Q: What does DFT (r2SCAN) give for ordered Sr₀.₅Ca₀.₅InAlSe₄ in P422, tetragonal?
A: The conduction-band effective mass is 0.28 m₀.

Q: What does DFT (r2SCAN) give for a (110)-oriented CaBi surface in P4/mmm, tetragonal (5.2 Å thin film)?
A: The γ_surf is 0.6 J/m².

Q: What does DFT (PBEsol) give for Re substituting for Si (site 1 of 2) in SiO2 in Ibam (1 in 12) (remark: doubtful: two programs disagree under PBEsol)?
A: The largest atomic spin magnetic moment is 0.491 Bohr magnetons.

Q: What does HSE12 give for the (100) surface of Fe5Ga in Cmmm (5.9 Å film)?
A: The calculated bandgap is 0.0 eV.

Task: estimate the DFT (r2SCAN) result for ordered HfZr₀.₂₅Ti₀.₇₅O in Cm, monoclinic.
Answer: average bond length from Ti to its 3 closest atoms 2.224 Å and average bond length from Zr to its 3 closest atoms 2.311 Å

Task: estimate the DFT (PBEsol) result for CoAsS in P2₁3, cubic.
Answer: formation enthalpy -0.6 eV per atom

Q: What does HISS give for a neutral native Au interstitial (Auᵢ) in NiAu₇ in Fm-3m, cubic (32 atoms/cell) (remark: doubtful: the average over energy may be far from the value at the Fermi level itself, and can even change the other way)?
A: The electronic density of states near the Fermi level (within about 0.4 eV) is 0.252 states/eV per atom.

Task: estimate the TPSSh result for ordered Hf₀.₅Zr₀.₅S₂ in P2/m, monoclinic (remark: doubtful: it includes the strain energy of another functional's geometry).
Answer: ΔH_mix relative to HfS₂ (R-3m) and ZrS₂ (R-3m) 0.774 meV per atom

Q: What does hybrid DFT (HSE06) give for Cu4CrFeSn2S8 in I-4m2?
A: The net magnetization is 0.5 μB per atom.

Task: estimate the PET-OMat-S (machine-learned potential) result for Tl substituting for In in Ba2AuInO4 in P4/mmm (1 in 4).
Answer: substitutional energy 2.6 eV

Q: What does DFT (PBEsol) give for a neutral Ag vacancy (V_Ag) in Nb₂MoRu₄Ag in P4/mmm, tetragonal (32 atoms/cell)?
A: The electronic density of states near the Fermi level (within about 0.4 eV) is 0.788 states/eV per atom.

Q: What does DFT (PBEsol) give for a (010)-oriented Ba₇Sb₄O surface in C2/m, monoclinic (8.5 Å thin film)?
A: The γ_surf is 0.5 J/m².